Simulation summary

Formula & Symmetry & System & Method & Volume [Å³/atom] \\
\hline
lanthanum nickel borocarbide & I4/mmm & - & PBEsol & 11.4 \\
Co$_3$Ni & Pm$\bar{3}$m & at p = 4.5 GPa & HSE06 & 10.8 \\